With MS2, we obtain for Cu6InSn (Fm-3m) an average volume per atom of 13.5 Å3/atom.

With r2SCAN+SOC, we obtain for AlPdSrBa (R3m, No. 160) an average volume per atom of 36.9 Å3/atom.

With r2SCAN-L, we obtain for Y2LaNC2 (P-3m1, No. 164) (+1% (0001) biaxial strain) an average volume per atom of 17.2 Å3/atom.

Calculations on CaSnF6 (C2/m) with r2SCAN yield an average volume per atom of 18.7 Å3/atom.

With PET-MAD-S 1.6 (machine-learned potential), we obtain for AgCu2I4 (P-42m) (+1.2% biaxial strain in the (001) plane) an average volume per atom of 32.6 Å3/atom.

Calculations on Sn8Mg (I4/mmm, No. 139) with LDA yield an average volume per atom of 25.3 Å3/atom.

With Tersoff (force field), we obtain for ordered Si0.25Ge0.75 (R3m, No. 160) an average volume per atom of 21.9 Å3/atom.

With HSE06, we obtain for Ti4N (Pm-3m, No. 221) an average volume per atom of 14.2 Å3/atom.

Calculations on Sn2ClF5 (I4mm, No. 107) with LDA yield an average volume per atom of 21.2 Å3/atom.

Calculations on Zn2MgSe2Te (Imm2, No. 44) with r2SCAN yield an average volume per atom of 25.9 Å3/atom.

Calculations on ScNa2PS4 (P2/m, No. 10) with MACE-MPA-0 (machine-learned potential) yield an average volume per atom of 19.9 Å3/atom.

Calculations on ditin trioxide (P21/c, No. 14) with r2SCAN+D3(BJ) yield an average volume per atom of 13.9 Å3/atom.